[DFT-r2SCAN] L12 VCo3, gold-for-vanadium substitution, 1/8 substitution: energy of substitution = 3.29 eV
[MACE-MPA-0+D3(BJ) (machine-learned potential)] orthorhombic iron disilicide (Cmce), chromium-for-iron substitution (site 2 of 2), 1/8 substitution: energy of substitution = 1.24 eV
[DFT (LDA)] FeNb2O6 (C2/m): magnetization M = 0.44 μB/atom
[DFT-HSE06] monoclinic MgSbSe2I (C2/m), (010) surface plane, film 6.1 angstroms in thickness: mean distance to the closest neighbouring atom = 2.633 Å, separation of the film's two opposite outermost atomic planes = 4.108 Å, shortest interatomic distance = 2.407 Å
[DFT-r2SCAN] orthorhombic Ba4SbS2 (Cmcm): volume per atom = 38.7 A^3/atom
[rVV10] monoclinic Ge2Sb4STe7 (Pm), neutral germanium self-interstitial, 28-atom host supercell, chemical potentials taken from the elemental phases: energy of formation = 1.55 eV
[DFT-r2SCAN] Zr4InGeN2 (P-6m2), (11-20) surface, 8.1 Å film: work function φ = 3.24 eV
[DFT-HSE06] trigonal PbVAsO6 (P312), neutral vanadium self-interstitial, cell size N_atoms = 27 (remark: doubtful): calculated maximum gap around the Fermi energy = 2.135 eV
[PET-OMAD-S (machine-learned potential)] trigonal Ba2YS3 (P-3m1): bulk modulus B = 61 GPa
[OFR2] monoclinic Ti2WCu4Al (P2_1/m) (remark: doubtful: it includes the strain energy of another functional's geometry): formation energy = -0.03 eV atom⁻¹
[r2SCAN+rVV10] Au5Ag4Ge (P4/mmm) (remark: doubtful: it includes the strain energy of another functional's geometry): formation energy = 0.00 eV atom⁻¹
[DFT-r2SCAN] LaYAgCu, slab model of the (110) surface, thickness ≈ 8 Å: calculated bandgap = 0.00 eV